DFT results

We ran r2SCAN on HSE06 geometries on the Rh_Hf defect in monoclinic HfO2 (charge 0, spin 1/2, about C1 symmetry, nucleus: O with 1 Rh at 1.96 Å and 2 Hf at 2.07 to 2.09 Å, 1.96 Å from the atom with the most spin) and found that its e²qQ/h for ¹⁷O is -6.21 MHz and its atomic spin population (Voronoi partitioning) is 0.008 electrons.